{"compound": "CoScF6", "space_group": "C2", "method": "r2SCAN+U", "net magnetic moment μ [Bohr magnetons per atom]": 0.00}
{"compound": "Li4TlY3O8", "space_group": "P-4m2", "method": "DFT-r2SCAN", "net magnetic moment μ [Bohr magnetons per atom]": 0.00}
{"compound": "ReCo3P2", "space_group": "Pmn21", "method": "DFT-r2SCAN", "net magnetic moment μ [Bohr magnetons per atom]": 0.00}
{"compound": "AgTe3I", "space_group": "Pmna", "method": "r2SCAN+D3", "net magnetic moment μ [Bohr magnetons per atom]": 0.00}
{"compound": "Cs2GdGaO4", "space_group": "P21", "method": "DFT-r2SCAN", "remark": "the magnetic order is undecided", "net magnetic moment μ [Bohr magnetons per atom]": 0.88}
{"compound": "KAu4In4", "space_group": "I422", "method": "DFT-r2SCAN", "net magnetic moment μ [Bohr magnetons per atom]": 0.00}
{"compound": "K2AgBi", "space_group": "Cmcm", "method": "HSEsol", "net magnetic moment μ [Bohr magnetons per atom]": 0.00}
{"compound": "Sr2Ag(PO4)2", "space_group": "C2/m", "method": "DFT-r2SCAN", "net magnetic moment μ [Bohr magnetons per atom]": 0.00}
{"compound": "CsTl4Cl5", "space_group": "Cmmm", "method": "DFT-PBE", "net magnetic moment μ [Bohr magnetons per atom]": 0.00}
{"compound": "Mn4NF5", "space_group": "C2", "method": "r2SCAN+U", "net magnetic moment μ [Bohr magnetons per atom]": 0.00}
{"compound": "PtSiSb", "space_group": "P213", "method": "DFT-r2SCAN", "net magnetic moment μ [Bohr magnetons per atom]": 0.00}
{"compound": "CoNiGa2", "space_group": "Fm-3m", "method": "DFT-r2SCAN", "net magnetic moment μ [Bohr magnetons per atom]": 0.34}
{"compound": "ordered Rb1.5Na0.5Se", "space_group": "Ibam", "method": "r2SCAN+rVV10", "net magnetic moment μ [Bohr magnetons per atom]": 0.00}
{"compound": "KMnCrTe2", "space_group": "I-4m2", "method": "DFT-r2SCAN", "net magnetic moment μ [Bohr magnetons per atom]": 0.00}
{"compound": "NiBe3Al2", "space_group": "Cmcm", "method": "DFT-r2SCAN", "net magnetic moment μ [Bohr magnetons per atom]": 0.00}
{"compound": "Th2AgAl3", "space_group": "P6/mmm", "method": "DFT-r2SCAN", "net magnetic moment μ [Bohr magnetons per atom]": 0.00}